DFT results

Pca2₁ Hf0.5Zr0.5O2 with 3.12% Ca on cation sites, compensated by vacancies on 1.56% of O sites, film orientation (111), biaxial strain -3%, one Zr16Hf15CaO63 SQS, switching path: uniform, polar ↔ spacer layer swap
functional: r2SCAN+rVV10
remark: this method missed its lab check; real films switch at far lower fields
intrinsic coercive field from the path's steepest slope (forward): 9.4 MV/cm
intrinsic coercive field from the path's steepest slope (backward): 6.1 MV/cm

gaseous RuOCl4, name: tetrachlorooxoruthenium
functional: PBE0-D3(BJ)//ωB97X-D3(BJ)
remark: not checked against measurements
vertical ionization energy: 10.41 eV
adiabatic ionization energy (the cation is rearranged): 10.13 eV
vertical electron affinity: 3.84 eV
adiabatic electron affinity: 4.48 eV
anion vertical detachment energy: 4.86 eV

diamond cubic elemental silicon (Fd-3m, #227), V_Si–Cl_i complex, overall spin moment 0 μB when the defect charge is +1, 1 μB when it is 0
functional: HSE
remark: may be a broken-symmetry spin state; other motions may carry the capture; such barriers missed their lab check, and real ones can be far lower
Marcus capture barrier (electron capture at charge +1): 0.12 eV

SiH3SiH(ads) → SiH3(ads) + SiH(ads) on Mo3Si(110) with Si termination
functional: r2SCAN+rVV10//rev-vdW-DF2
remark: not checked against measurements; an adsorbate has partly split
reaction energy (each species adsorbed separately): -0.20 eV

the reaction Ru(dmbd)(CO)2* → Ru(dmbd)(CO)* + CO* on Ru(10-15), dmbd: 2,3-dimethylbutadiene
functional: harmonic transition-state theory on RPBE//rev-vdW-DF2
remark: a bond is so stretched that an adsorbate may be little more than its pieces; the barrier may be far too high, as the path may not begin at the reactant's lowest pose; the path may not begin at the reactant's pose
log10 of the forward rate constant in s⁻¹ (200 °C): 7.4
log10 of the forward rate constant in s⁻¹ (300 °C): 8.3
log10 of the forward rate constant in s⁻¹ (400 °C): 8.9

a shorted capacitor of wurtzite Al0.67Sc0.33N (0001) between Ru-ended RuAl(001) electrodes, 8 cation planes thick, ordered alloy with zigzag chains of the rarer cation, CsCl-type RuAl strained to fit the film, abrupt single-domain model
functional: TASK on r2SCAN+rVV10 geometries
remark: not checked against measurements; the electrode is strained by up to 5.5%
out-of-plane electric field in the film (negative if it opposes the polarization): -3.9 MV/cm

clean Cu2O(111), ordered monolayer of the amine C10H6F17N (R-NH2 → RNH2*, R = 1H,1H,2H,2H-perfluorodecyl), Γ = 1.61 molecules nm⁻², 1/cell
functional: rev-vdW-DF2
remark: this kind of calculation missed its lab check; such tilts were far too large; a non-stoichiometric surface may be more stable; includes a rearrangement of the surface; the reference surface relaxed to a lower form
tilt of the tails from the surface normal: 71 degrees

bare W(110), reaction MoCl5 → MoCl4* + Cl* at a full inhibitor layer of 1,3-diisopropylimidazol-2-ylidene (bound by IiPr → C9H15N2* + ½ H2; 1.3 per nm²), 1.48 nm² cell, gas at 10 Pa
functional: transition-state theory on r2SCAN+rVV10
remark: not checked against measurements; an unconfirmed saddle; other bonds change too; the inhibitors move aside, over an unknown barrier; with estimated vibrations
log10 of the reverse rate constant in s⁻¹ (400 °C): 7.0

reaction SiCl3(OH)(g) → SiCl3(g) + OH(g)
functional: CCSD(T)//ωB97X-D3(BJ)
remark: not checked against measurements
bond dissociation energy at 0 K: 5.58 eV

gas-phase reaction SiMe3(OtBu) → SiMe2(OtBu) + Me
functional: ωB97M(2)//PBE0-D3(BJ)
bond dissociation enthalpy at 298 K: 393.8 kJ/mol

CH3C(C)NC(CH3)NC(CH2)CH2 on the (111) surface of copper
functional: rev-vdW-DF2
net Bader charge on the adsorbate: -1.13 e
work function change on adsorption (one adsorbate per 1.41 nm²): -0.99 eV
highest harmonic wavenumber of the adsorbate: 3124 cm-1

Langmuir–Hinshelwood step Al(CH3)3* + RhF6* → Al(CH3)3F* + RhF5* on Rh(111)
functional: harmonic transition-state theory on RPBE//rev-vdW-DF2
remark: a bond is so stretched that an adsorbate may be little more than its pieces; a pose with a barely broken bond is lower; only an estimate, as no saddle converged; further bonds break past the saddle
log10 of the backward rate constant in s⁻¹ (300 °C, per site at unit coverages): -1.0